bare Ru(0001), surface Ru atom (bonded to 9 Ru, and to O of the adsorbate; level with the adsorbate-free surface's top heavy atom) beside reacted MoOCl4 (split into ClMoO (on Ru) and 3 × Cl (on Ru)), coverage 0.99 per nm² by PBEsol ΔSCF on r²SCAN+rVV10 geometries (remark: its lab check passed, but had no case like this; other products may be lower) → Ru 3d5/2 binding energy (referenced to the Fermi level, calibrated to one measured line) 279.95 eV, EB(Ru 3d5/2) − EB(substrate Ru 3d5/2) -0.04 eV